Task: estimate the r2SCAN with HSE06 band edges result for the P(Ga) defect in CuAu-ordered GaAs0.5P0.5.
Answer: zero-phonon transition energy for hole capture by the q = 0 defect 0.96 eV, dFC (hole capture, initial charge state 0) 0.18 eV, ⟨ħω⟩ (h⁺ capture, initial q = 0) 31 meV, classical barrier for nonradiative hole capture in charge state 0 0.86 eV, free-to-bound emission peak (radiative hole capture, initial q = 0) 0.78 eV and full width at half maximum of the emission band at 300 K for hole capture at charge 0 0.24 eV